First-principles data

pristine Cu(100), ordered monolayer of the phosphonic acid C18H39O3P (R-PO(OH)2 → RPO3* + H2, R = octadecyl), surface density 3.94 molecules per nm², 1 in each cell by rev-vdW-DF2 (remark: this kind of calculation missed its lab check; such tilts were far too large) => cant angle of the chains from the surface normal 44 deg